At the transition-state theory on rev-vdW-DF2//r2SCAN+rVV10 (no better than guessing on published processes) level, the initial uptake of HfI4 after the inhibitor butanal (100 Pa; a full layer wherever it stays) on bare Ru(0001) vs. a-HfO₂ (6.7 OH/nm²) (precursor at 10 Pa) (remark: this method missed its lab check on sticking probabilities; first steps on ideal surfaces, not a film's selectivity; one patch of a glass that a learned potential made; this approach missed its lab check on selectivity; uptake on HfO2 is rough; uptake on Ru(0001) is rough) shows a log10(R_Ru(0001)/R_HfO₂) for uptake at 150 °C of -4.5, a log10(R_Ru(0001)/R_HfO₂) for uptake at 250 °C of -4.8 and a log10(R_Ru(0001)/R_HfO₂) for uptake at 350 °C of -4.9.